DFT-r2SCAN predicts that a sulfur-for-oxygen substitution next to a strontium-for-hafnium substitution in m-hafnium oxide (charge state 0, at the O site coordinated by 3 Hf at 2.04–2.14 Å) (remark: such values missed their lab check) has an initial-state O 1s binding-energy shift from the perfect crystal (one atom 2.4 Å from the defect's centre) of -0.22 eV, an initial-state O 1s binding-energy shift from the perfect crystal (one atom 2.5 Å from the defect's centre) of -0.57 eV, an initial-state O 1s binding-energy shift from the perfect crystal (one atom 2.7 Å from the defect's centre) of -0.53 eV, an initial-state O 1s binding-energy shift from the perfect crystal (one atom 2.8 Å from the defect's centre) of -0.55 eV, an initial-state O 1s binding-energy shift from the perfect crystal (one atom 2.9 Å from the defect's centre) of 2.38 eV and an initial-state O 1s binding-energy shift from the perfect crystal (one atom 3.2 Å from the defect's centre, the 3rd highest in value of 3 sorts there) of 0.06 eV.

DFT-r2SCAN predicts that Zn on In's site next to Zn on In's site in bixbyite In2O3 [Ia-3] (charge 0, on the In site with 6 O at 2.13 to 2.23 Å) (remark: such values missed their lab check) has an initial-state O 1s binding-energy shift from the perfect crystal (one atom 3.1 Å from the defect's centre) of -0.08 eV, an initial-state O 1s binding-energy shift from the perfect crystal (one atom 3.3 Å from the defect's centre) of 1.85 eV, an initial-state O 1s binding-energy shift from the perfect crystal (one atom 3.5 Å from the defect's centre) of -0.28 eV, an initial-state O 1s binding-energy shift from the perfect crystal (one atom 3.8 Å from the defect's centre) of 0.09 eV, an initial-state O 1s binding-energy shift from the perfect crystal (one atom 5.8 Å from the defect's centre) of 0.35 eV and an initial-state O 1s binding-energy shift from the perfect crystal (one atom 6.0 Å from the defect's centre) of 0.31 eV.

DFT-r2SCAN predicts that F on O's site next to Y on Zr's site in ZrSiO4 [I41/amd] (charge 0) (remark: such values missed their lab check) has an initial-state O 1s binding-energy shift from the perfect crystal (one atom 2.3 Å from the defect's centre) of -0.16 eV, an initial-state O 1s binding-energy shift from the perfect crystal (mean over 2 atoms 2.4 Å from the defect's centre) of -0.33 eV, an initial-state O 1s binding-energy shift from the perfect crystal (mean over 2 atoms 2.5 Å from the defect's centre) of -0.45 eV, an initial-state Si 2p binding-energy shift from the perfect crystal (one atom 2.8 Å from the defect's centre) of 0.84 eV, an initial-state O 1s binding-energy shift from the perfect crystal (one atom 3.2 Å from the defect's centre) of -0.33 eV and an initial-state O 1s binding-energy shift from the perfect crystal (one atom 3.3 Å from the defect's centre, the lower in value of 2 sorts there) of -0.36 eV.

DFT-r2SCAN predicts that an yttrium-for-lanthanum substitution next to a vacant lanthanum site in A-lanthanum oxide (defect charge of -3) (remark: such values missed their lab check) has an initial-state O 1s binding-energy shift from the perfect crystal (one atom 3.8 Å from the defect's centre, the higher in value of 2 sorts there) of -0.53 eV, an initial-state O 1s binding-energy shift from the perfect crystal (mean over 2 atoms 4.0 Å from the defect's centre) of -0.43 eV, an initial-state O 1s binding-energy shift from the perfect crystal (one atom 4.4 Å from the defect's centre) of -0.23 eV, an initial-state O 1s binding-energy shift from the perfect crystal (one atom 4.9 Å from the defect's centre) of -0.54 eV and an initial-state O 1s binding-energy shift from the perfect crystal (one atom 5.2 Å from the defect's centre) of -0.23 eV.

DFT-r2SCAN gives Cl on O's site next to a vacancy of O in monoclinic ZrO2 [P21/c] (charge +1, on the O site with 3 Zr at 2.05 to 2.16 Å) (remark: such values missed their lab check) an initial-state O 1s binding-energy shift from the perfect crystal (one atom 2.5 Å from the defect's centre, the lower in value of 2 sorts there) of 0.30 eV, an initial-state O 1s binding-energy shift from the perfect crystal (one atom 2.5 Å from the defect's centre, the higher in value of 2 sorts there) of 0.37 eV, an initial-state O 1s binding-energy shift from the perfect crystal (one atom 2.7 Å from the defect's centre) of 0.00 eV, an initial-state O 1s binding-energy shift from the perfect crystal (one atom 3.0 Å from the defect's centre) of 0.09 eV, an initial-state O 1s binding-energy shift from the perfect crystal (one atom 3.2 Å from the defect's centre) of 0.05 eV and an initial-state O 1s binding-energy shift from the perfect crystal (one atom 3.3 Å from the defect's centre) of 0.48 eV.

DFT-r2SCAN predicts that a tungsten-for-hafnium substitution next to a vacant oxygen site in ordered Hf₀.₅Zr₀.₅O₂ [Pc, #7] (ferroelectric orthorhombic phase with alternating (001) planes of Hf and Zr, q = -2, at the O site neighboring 2 Zr at 2.04–2.16 Å and 1 Hf at 2.13 Å) (remark: such values missed their lab check) has an initial-state O 1s binding-energy shift from the perfect crystal (one atom 3.2 Å from the defect's centre) of -0.30 eV, an initial-state O 1s binding-energy shift from the perfect crystal (one atom 3.4 Å from the defect's centre) of -0.04 eV, an initial-state O 1s binding-energy shift from the perfect crystal (mean over 2 atoms 3.5 Å from the defect's centre) of -0.26 eV, an initial-state O 1s binding-energy shift from the perfect crystal (one atom 3.6 Å from the defect's centre) of -0.41 eV, an initial-state O 1s binding-energy shift from the perfect crystal (one atom 3.7 Å from the defect's centre) of -0.87 eV and an initial-state O 1s binding-energy shift from the perfect crystal (one atom 3.8 Å from the defect's centre) of -0.69 eV.

DFT-r2SCAN gives a phosphorus-for-silicon substitution next to an yttrium-for-hafnium substitution in hafnon (hafnium silicate) (defect charge of -2) (remark: such values missed their lab check) an initial-state O 1s binding-energy shift from the perfect crystal (mean over 2 atoms 3.0 Å from the defect's centre, the higher in value of 2 sorts there) of -0.68 eV, an initial-state Si 2p binding-energy shift from the perfect crystal (one atom 3.1 Å from the defect's centre) of -0.52 eV, an initial-state O 1s binding-energy shift from the perfect crystal (one atom 3.1 Å from the defect's centre) of -0.92 eV, an initial-state O 1s binding-energy shift from the perfect crystal (one atom 3.6 Å from the defect's centre) of -0.92 eV, an initial-state O 1s binding-energy shift from the perfect crystal (one atom 3.9 Å from the defect's centre) of -0.75 eV and an initial-state O 1s binding-energy shift from the perfect crystal (one atom 4.4 Å from the defect's centre) of -0.88 eV.

DFT-r2SCAN predicts that a carbon-for-oxygen substitution next to a hafnium-for-aluminum substitution in alpha-alumina [R3̄c, #167] (defect charge of -1) (remark: such values missed their lab check) has an initial-state O 1s binding-energy shift from the perfect crystal (one atom 2.2 Å from the defect's centre) of -0.73 eV, an initial-state O 1s binding-energy shift from the perfect crystal (one atom 2.3 Å from the defect's centre, the 3rd highest in value of 3 sorts there) of -0.73 eV, an initial-state O 1s binding-energy shift from the perfect crystal (one atom 2.3 Å from the defect's centre, the 2nd highest in value of 3 sorts there) of -0.50 eV, an initial-state O 1s binding-energy shift from the perfect crystal (one atom 2.3 Å from the defect's centre, the highest in value of 3 sorts there) of -0.31 eV, an initial-state O 1s binding-energy shift from the perfect crystal (one atom 2.8 Å from the defect's centre) of -0.55 eV and an initial-state O 1s binding-energy shift from the perfect crystal (one atom 3.1 Å from the defect's centre, the lower in value of 2 sorts there) of -0.66 eV.